formula; case; method; remark; (+2/+1) charge transition level above the VBM of amorphous In2O3 [eV]
O vacancy in the vicinity of the a-In2O3/a-HfO2 interface; 0.6 Å into the a-In2O3 from interface 1; HISS; "one site in one model; one charge is only metastable; includes a wider rearrangement of the stack; a lower structure may be missing; the same calculation in HSE06 missed its lab check"; 4.64